Computed values

Calculations on hexagonal YSc$_{7}$B$_{16}$ (space group P6/mmm) with r²SCAN yield a calculated energy gap of 0.00 eV.

Calculations on triclinic (C$_{4}$H$_{4}$N$_{2}$)(C$_{2}$I$_{2}$) (space group P-1) with DD-r2SCANH with spin-orbit coupling yield a calculated energy gap of 4.39 eV.

Calculations on GdHI2 (space group P63/mmc) with HSE yield a calculated energy gap of 3.70 eV.

Calculations on zircon-type NdCrO$_{4}$ with PBE0 (remark: 4f levels left out) yield a calculated energy gap of 3.05 eV.